With PET-MAD-S 1.6+D3(BJ) (machine-learned potential), we obtain for monoclinic C₆H₂F₄O₂ in P2₁/c (+1% isotropic strain within the (010) plane) a lowest optical phonon frequency at Γ (imaginary shown as negative) of 40.20 cm^-1.
Calculations on cubic FeMg₂H₆ in Fm-3m ([110], [001] shear strain component = +2.25%) with PBEsol yield a lowest optical phonon frequency at Γ (imaginary shown as negative) of 210.4 cm^-1.
With PBEsol, we obtain for monoclinic AmBr₂ in P2₁/c a lowest optical phonon frequency at Γ (imaginary shown as negative) of 37.17 cm^-1.
With PET-OMAD-S (machine-learned potential), we obtain for SrMgGa4 in P6/mmm a lowest optical phonon frequency at Γ (imaginary shown as negative) of 71.22 cm^-1.
Calculations on orthorhombic Be₄CdS₂Se₃ in Imm2 with PET-OMAD-S (machine-learned potential) yield a lowest optical phonon frequency at Γ (imaginary shown as negative) of 55.61 cm^-1.
With MACE-MPA-0 (machine-learned potential), we obtain for MgPbMo2O8 in I-4 a lowest optical phonon frequency at Γ (imaginary shown as negative) of -112.5 cm^-1.
Calculations on CsRbPdSi2 in P3m1 with PET-OMat-S (machine-learned potential) yield a lowest optical phonon frequency at Γ (imaginary shown as negative) of 25.69 cm^-1.
With MACE-MPA-0 (machine-learned potential), we obtain for rhombohedral InB₆As₃Sb₄ in R3m a lowest optical phonon frequency at Γ (imaginary shown as negative) of 21.56 cm^-1.
With optB88-vdW, we obtain for B2 WMo in Pm-3m (+2% biaxial strain in the (001) plane) a lowest optical phonon frequency at Γ (imaginary shown as negative) of 158.3 cm^-1.
Calculations on orthorhombic Al₇Ru₂Pt₅ in Cmmm with PET-OMat-S (machine-learned potential) yield a lowest optical phonon frequency at Γ (imaginary shown as negative) of 39.86 cm^-1.
Calculations on FeW3 in Fm-3m with r2SCAN yield a lowest optical phonon frequency at Γ (imaginary shown as negative) of 152.1 cm^-1.
Calculations on tetragonal AlFe₂Ti in P4/mmm (-2.25% equibiaxial strain in (100), other strain components zero) with PBEsol yield a lowest optical phonon frequency at Γ (imaginary shown as negative) of 211.7 cm^-1.
Calculations on orthorhombic Al₃Ni in Pmmm (+1.6% equibiaxial strain in (001), other strain components zero) with r2SCAN yield a lowest optical phonon frequency at Γ (imaginary shown as negative) of 142.4 cm^-1.
With EAM (force field), we obtain for orthorhombic Ni₄CoFe₅ in Cmmm a lowest optical phonon frequency at Γ (imaginary shown as negative) of 119.4 cm^-1.
Calculations on hexagonal BiLiO₂ in P6₃/mmc with PBEsol yield a lowest optical phonon frequency at Γ (imaginary shown as negative) of -36.55 cm^-1, a ⟨ε∞⟩ of 5.134, an onset of the high-absorption region (α ≥ 10/μm) of 2.512 eV, a reflectance (589 nm) of 22.36 %, an index of refraction at 589 nm of 2.794 and a k (589 nm) of 0.011.
With MACE-MPA-0 (machine-learned potential), we obtain for orthorhombic Hf₂TiWAlN₅ in Imm2 a lowest optical phonon frequency at Γ (imaginary shown as negative) of 60.38 cm^-1.
Calculations on tetragonal ordered Pd₂AgMg₀.₅Zn₀.₅ in P4/mmm with HSE06 yield a lowest optical phonon frequency at Γ (imaginary shown as negative) of 84.85 cm^-1.
With PET-OMat-S (machine-learned potential), we obtain for tetragonal NiRu₂W₃ in P4/mmm a lowest optical phonon frequency at Γ (imaginary shown as negative) of 78.01 cm^-1.
With r²SCAN+D3(BJ), we obtain for C20H8N2S4 in P21 (at 3 GPa) a lowest optical phonon frequency at Γ (imaginary shown as negative) of 13.88 cm^-1.
With PBEsol, we obtain for hexagonal GaPdSr in P-62m a lowest optical phonon frequency at Γ (imaginary shown as negative) of 51.51 cm^-1.
With EAM (force field), we obtain for MoNi5 in P-62m a lowest optical phonon frequency at Γ (imaginary shown as negative) of 113.0 cm^-1.
Calculations on rhombohedral AgRh₃La₂ in R-3m with PET-MAD-S 1.6 (machine-learned potential) yield a lowest optical phonon frequency at Γ (imaginary shown as negative) of 44.78 cm^-1.
With HSE06, we obtain for cubic MnCrTa₂ in Fm-3m a lowest optical phonon frequency at Γ (imaginary shown as negative) of 175.6 cm^-1.
With PBEsol, we obtain for tetragonal ZnNiY₂ in P4/mmm a lowest optical phonon frequency at Γ (imaginary shown as negative) of 94.29 cm^-1.